[r2SCAN+rVV10] Si(110) with top-site H termination (one H per top Si atom) and 4.8 Br per nm² substituted for H, removal of one surface atom as SiBr(g), 1.25 nm² cell (remark: not checked against measurements; an upper bound): E_removal (easiest site found, any ligands from the surface) = 5.46 eV